DFT results

Calculations on the H interstitial complexed with C on the O site in alpha-quartz silica (space group P3₂21) (charge 0, spin 1/2, about C1 symmetry, nucleus: O with 2 Si at 1.61 to 1.62 Å, 2.79 Å from the atom with the most spin) with r2SCAN on HSE06 geometries (remark: in a test radical the isotropic part was over 25% off the all-electron value) yield an isotropic ¹⁷O HFCC of -3.91 MHz and an axial component of the ¹⁷O hyperfine tensor, (A∥ − A_iso)/2 of -4.05 MHz.